r2SCAN meta-GGA predicts that BiCu3Te4 (P-43m) has an E_form of -0.09 eV per atom.
HSEsol predicts that LiSr₈In₁₄SbSe₁₆S₁₆ (Pm) has an E_form of -1.15 eV per atom.
r2SCAN meta-GGA predicts that Ca₂As₂O₇ (C2) has an E_form of -2.27 eV per atom.
r²SCAN+rVV10 gives Y₆ZrN₆F₂ (R3̄m) an E_form of -2.42 eV per atom.
r2SCAN meta-GGA gives normal spinel Mg₂SnO₄ (Fd3̄m) an E_form of -2.47 eV per atom.
r2SCAN meta-GGA predicts that tetragonal YC2 (I4/mmm) has an E_form of -0.36 eV per atom. In experiments on it, the formation enthalpy is -26 kcal/mol (298.15 K).
r²SCAN+rVV10 predicts that Cd2ZnS3 (Cmc21) has an E_form of -0.85 eV per atom.
r2SCAN meta-GGA gives BeCN₂ (P2₁/c) an E_form of -0.59 eV per atom.
GGA-PBEsol gives YPd₂Ga (P6₃/mmc) an E_form of -0.91 eV per atom.
r2SCAN meta-GGA gives OI-TiO₂ (Pbca) an E_form of -3.24 eV per atom. Measurements on it find a formation enthalpy of -941.8 kJ/mol, or -3.254 eV/atom (brookite, 298 K).
r2SCAN meta-GGA gives LaAlN₂ (I4̄2d) an E_form of -1.43 eV per atom.
r²SCAN+rVV10 gives Li₂MgCl₄ (Cmmm) an E_form of -2.17 eV per atom.
r2SCAN meta-GGA gives Fe₃Co₈Ni₁₂B₆ (Fm3̄m) an E_form of -0.17 eV per atom.
HSE06 hybrid DFT gives Ga₂Al₅IrO₁₂ (R3) an E_form of -2.49 eV per atom.
r²SCAN+rVV10 gives CsInB2N2 (C2) an E_form of -0.97 eV per atom.
r2SCAN meta-GGA gives AgOs₂S₂Cl (I4/mmm) an E_form of -0.17 eV per atom.